According to r2SCAN, Sc8Rh (I4/mmm) has a net magnetic moment μ of 0.05 μ_B/atom.
At the r2SCAN+U level, CoV₂O₆·2H₂O (Pnma) shows a Co 3d PDOS per atom integrated over occupied states of 7.1, a centre of gravity of the occupied Co 3d states with respect to the top of the valence band of -2.20 eV, a V 3d PDOS per atom integrated over occupied states of 2.9, a centre of gravity of the occupied V 3d states with respect to the top of the valence band of -3.90 eV, an O 2p PDOS per atom integrated over occupied states of 4.9 and a centre of gravity of the occupied O 2p states with respect to the top of the valence band of -3.30 eV.
At the r2SCAN level, Y2CuZn2 (Immm) shows a resistivity × MFP, worst axis of 20.8 ×10⁻¹⁶ Ω m².
According to r2SCAN shifted to the HSE06 gap, Cu2InAlS4 (I-42m) has a refractive index in the long-wavelength limit of 2.49, a high-frequency dielectric constant ε∞ of 6.20, a n(589 nm) of 2.71, an optical birefringence (λ → ∞) of 0.040, an optical birefringence at 589 nm of 0.177 and a direct optical absorption onset E_onset at 1 μm⁻¹ of 1.80 eV.
At the r2SCAN level, AuAlSn (P4/nmm) shows a Fermi-level density of states of 0.29 per eV per atom.
At the r2SCAN level, Ca₈MgCu₂ (C2/m) shows a zz component of the Mg electric-field-gradient tensor in its principal axis system of -0.89 ×10²¹ V/m², an EFG asymmetry parameter η at the Mg site of 0.31, a magnitude of the Mg quadrupole coupling constant of 4.30 MHz, a Mg NQR frequency ν_NQR (highest line) of 1.27 MHz, a zz component of the Cu electric-field-gradient tensor in its principal axis system of -0.57 ×10²¹ V/m² and an EFG asymmetry parameter η at the Cu site of 0.92.
According to r2SCAN+rVV10, Y₄GeTe₄ (C2/m) has a mean Bader basin volume V_Bader of Y of 16.4 Å^3, a mean Bader basin volume V_Bader of Ge of 36.9 Å^3 and a mean Bader basin volume V_Bader of Te of 44.3 Å^3.
According to r2SCAN, CaSnO₃ (Pnma) has an electron DOS mass mde of 0.41 m0, a 300 K effective density of conduction-band states NC of 6.7e+18 per cm³, an energy separation to the next conduction band of 2.49 eV, a valence-band hole effective mass of 3.9 m0, a valence band DOS mass of 6.4 m0 and a valence band effective density of states Nv at room temperature of 4.1e+20 per cm³.
According to r2SCAN, Zn(BH₄)₂ (I4₁22) has a Zn 3d PDOS per atom integrated over occupied states of 10, a centre of gravity of the occupied Zn 3d states with respect to the top of the valence band of -5.02 eV, a B 2p PDOS per atom integrated over occupied states of 2.9, a centre of gravity of the occupied B 2p states with respect to the top of the valence band of -1.84 eV, a H 1s PDOS per atom integrated over occupied states of 1.0 and a centre of gravity of the occupied H 1s states with respect to the top of the valence band of -3.19 eV.
At the r2SCAN level, RhGaAl₂ (Cmcm) shows a volume of 15.1 Å³ per atom.
According to r2SCAN+U+rVV10, Cs2MnI5 (P4/mmm) has a resistivity × MFP, worst axis of 104 ×10⁻¹⁶ Ω m² and a transport spin polarization of 91 %.
According to r2SCAN, the 119Sn Mössbauer spectrum of SrMgZnSn2 (I-4m2) has a chemical isomer shift of tin relative to SnO₂ or CaSnO₃ of 1.90 mm/s, a Sn Mössbauer ΔEQ of 1.54 mm/s, a zz component of the Sn electric-field-gradient tensor in its principal axis system of -17.0 ×10²¹ V/m² and an EFG asymmetry parameter η at the Sn site of 0.77.
At the r2SCAN+SOC level, Li₃SrNbN₃ (R3̄) shows a VB spin splitting of 0.00 meV, a k-linear spin-splitting coefficient of the valence band of 0.00 eV Å, an energy separation of the spin-split conduction bands of 0.00 meV and a conduction-band spin-splitting constant α of 0.00 eV Å.
At the r2SCAN level, CdPdF₆ (R3̄) shows a mean Bader effective charge QB of Cd of 1.58 e, a mean Bader effective charge QB of Pd of 1.92 e and a mean Bader effective charge QB of F of -0.58 e.
According to HSE06, LiCeIrH6 (F-43m) has a calculated band gap of 0.00 eV.
At the r2SCAN+rVV10 level, C₁₂H₁₁CdCl₂N₅O₃ (P1̄) shows a mean Bader effective charge QB of Cd of 1.23 e, a mean Bader effective charge QB of C of 0.39 e, a mean Bader effective charge QB of O of -0.74 e, a mean Bader effective charge QB of N of -0.79 e, a mean Bader effective charge QB of H of 0.14 e and a mean Bader effective charge QB of Cl of -0.67 e.